Calculated properties

Compound & Symmetry & Case & experimental value & Functional & Remark & Computed band gap [eV] \\
\hline
hafnium oxysulfide & P4/nmm & - & - & HSE & - & 1.99 \\
Sc₅HfN₅ & Cm & - & - & r²SCAN & - & 0.00 \\
Ta₈Mn & I4/mmm & - & - & r²SCAN & - & 0.00 \\
Y₁₅WO₁₈(O₂)₇ & Cm & - & - & HSE & - & 2.33 \\
PrAsTe & Pnma & - & - & HSE & 4f levels left out & 0.44 \\
Rb₄BaI₆ & R3̄c & - & - & r2SCAN+rVV10 & - & 4.26 \\
Ca₄Sb₃ & I4̄3d & - & - & HSE & - & 0.00 \\
chalcopyrite silver aluminum ditelluride & - & - & band gap 2.27 eV & HSE & - & 2.12 \\
Sc₁₀OS₁₃ & Pm & no spin & - & r²SCAN & - & 0.00 \\
ZrW₇S₁₆ & R3m & - & - & HSE06+D3 & - & 0.00 \\
cadmium oxyorthosilicate & P4/nmm & - & - & QSGW & - & 4.22 \\
KPr₂AgS₄ & Cmcm & - & - & HSE & 4f levels left out & 2.08 \\